Computed values

DD-PBE0 on HSE06 geometries run on wurtzite ZnO (P63mc), Ag on Zn's site next to N on O's site, charge 0, spin 1, about C1 symmetry, nucleus: Zn with 3 O at 1.95 to 1.98 Å and 1 N at 1.97 Å, 1.97 Å from the atom with the most spin (remark: the ground state is unsure; the isotropic part lacks core polarization) finished: isotropic hyperfine coupling constant of ⁶⁷Zn = -12.4 MHz, ⁶⁷Zn dipolar hyperfine coupling T (A∥ = a_iso + 2T) = 1.53 MHz
HSE06 hybrid DFT run on Ga1 In1 O4 Zn1 (#10), complex of a lithium-on-zinc substitution and a hafnium-on-indium substitution, Ga and Zn ordered in rows, charge +1, spin 1/2, on the In site with 6 O at a mean 2.19 Å, about C1 symmetry, nucleus: Zn with 4 O at 1.93 to 1.98 Å, 2.52 Å from the atom with the most spin (remark: the isotropic part lacks core polarization) finished: isotropic hyperfine coupling constant of ⁶⁷Zn = -17.5 MHz, ⁶⁷Zn dipolar hyperfine coupling T (A∥ = a_iso + 2T) = 1.92 MHz